| Compound | Symmetry | Functional | Density of states at the Fermi level [per eV per atom] |
|---|---|---|---|
| Ag5 Ba2 In4 | #69 | r2SCAN | 0.42 |
| Cu1 Hg1 In1 Te3 | #8 | r2SCAN+rVV10 | 0.002 |
| Al5 Cu1 | #123 | r2SCAN | 0.35 |
| Ni2 Sn3 Sr3 | #12 | r2SCAN | 0.55 |